## orthorhombic Mn$_2$BiLaO$_6$ (No. 26)
r2SCAN+U results
net moment: 0.80 μB per atom

## Ca2CuIrO6 (C2/m)
DFT-r2SCAN results
net moment: 0.00 μB per atom

## triclinic C$_{20}$H$_{18}$Fe$_3$N$_4$O$_{18}$ (No. 2)
r2SCAN+rVV10 results
net moment: 0.00 μB per atom

## NiInF6 (P-1)
r2SCAN+U results
net moment: 0.12 μB per atom